Mn3AuZn2 (Cmmm) (+0.8% uniaxial strain along [001]) was studied in PBEsol, where its a-axis length equals 3.826 Å, its unit-cell edge length b equals 11.54 Å, its cell length c equals 3.759 Å, its crystallographic density Dx equals 9.854 g/cm³, its average nearest-neighbor distance equals 2.657 Å and its shortest center-to-vertex distance in the Au coordination polyhedron equals 2.682 Å.
Within r2SCAN+rVV10, B1 Ga1 N2 (P-6m2) is found to have an a-axis length of 2.926 Å, a crystallographic density Dx of 3.603 g/cm³ and an average nearest-neighbor distance of 1.689 Å.
Within GLLB-SC, K6 Se4 Zn1 (P6_3mc) is found to have a calculated direct band gap of 4.364 eV.
Sb1 Sc1 Se2 Te1 (R3m) was studied in optB88-vdW, where its conduction-band effective mass equals 0.54 m₀.